First-principles data

[DFT (r2SCAN)] Ga2Si2O7 [P21/c]: κ_lat along the a axis at 600 K from the phonon Boltzmann equation in r2SCAN = 5.21 W m⁻¹ K⁻¹, BTE-calculated b-direction phonon thermal conductivity κ_ph at 600 K in r2SCAN = 5.19 W m⁻¹ K⁻¹, lattice thermal conductivity along [001] at 600 K obtained by solving the BTE with r2SCAN force constants = 4.43 W m⁻¹ K⁻¹, cutoff MFP giving half of the total lattice thermal conductivity at 600 K by the BTE with the r2SCAN meta-GGA = 32.9 nm, average lattice thermal conductivity κ_L at 600 K without isotope scattering (Boltzmann transport equation, r2SCAN) = 5.02 W m⁻¹ K⁻¹, fractional four-phonon contribution to the inverse lifetime of heat-carrying phonons at 600 K from Boltzmann transport theory at the r2SCAN level = 11.3 %
[DFT (r2SCAN)] Y3ScO6 [#148]: κ_lat along the a axis at 600 K from the phonon Boltzmann equation in r2SCAN = 6.17 W m⁻¹ K⁻¹, BTE-calculated b-direction phonon thermal conductivity κ_ph at 600 K in r2SCAN = 6.17 W m⁻¹ K⁻¹, lattice thermal conductivity along [001] at 600 K obtained by solving the BTE with r2SCAN force constants = 5.55 W m⁻¹ K⁻¹, cutoff MFP giving half of the total lattice thermal conductivity at 600 K by the BTE with the r2SCAN meta-GGA = 40.8 nm, average lattice thermal conductivity κ_L at 600 K without isotope scattering (Boltzmann transport equation, r2SCAN) = 5.96 W m⁻¹ K⁻¹, fractional four-phonon contribution to the inverse lifetime of heat-carrying phonons at 600 K from Boltzmann transport theory at the r2SCAN level = 4.4 %
[DFT (r2SCAN)] SrCeO3 [R3c]: κ_lat along the a axis at 600 K from the phonon Boltzmann equation in r2SCAN = 2.30 W m⁻¹ K⁻¹, BTE-calculated b-direction phonon thermal conductivity κ_ph at 600 K in r2SCAN = 2.30 W m⁻¹ K⁻¹, lattice thermal conductivity along [001] at 600 K obtained by solving the BTE with r2SCAN force constants = 1.87 W m⁻¹ K⁻¹, cutoff MFP giving half of the total lattice thermal conductivity at 600 K by the BTE with the r2SCAN meta-GGA = 24.8 nm, average lattice thermal conductivity κ_L at 600 K without isotope scattering (Boltzmann transport equation, r2SCAN) = 2.16 W m⁻¹ K⁻¹, fractional four-phonon contribution to the inverse lifetime of heat-carrying phonons at 600 K from Boltzmann transport theory at the r2SCAN level = 10.5 %
[DFT (r2SCAN)] Al4SiO8 [#12]: κ_lat along the a axis at 600 K from the phonon Boltzmann equation in r2SCAN = 7.74 W m⁻¹ K⁻¹, BTE-calculated b-direction phonon thermal conductivity κ_ph at 600 K in r2SCAN = 18.19 W m⁻¹ K⁻¹, lattice thermal conductivity along [001] at 600 K obtained by solving the BTE with r2SCAN force constants = 9.96 W m⁻¹ K⁻¹, cutoff MFP giving half of the total lattice thermal conductivity at 600 K by the BTE with the r2SCAN meta-GGA = 16.3 nm, average lattice thermal conductivity κ_L at 600 K without isotope scattering (Boltzmann transport equation, r2SCAN) = 12.27 W m⁻¹ K⁻¹, fractional four-phonon contribution to the inverse lifetime of heat-carrying phonons at 600 K from Boltzmann transport theory at the r2SCAN level = 7.0 %